α-CaF₂, -1.2% (001) biaxial strain by LDA -> calculated smallest direct gap 7.368 eV [experiment: unstrained CaF2 (fluorite, Fm-3m): smallest direct gap 11.7 eV (single crystal, Γ15-Γ1 interband transition, above exciton peak, reflection spectra)]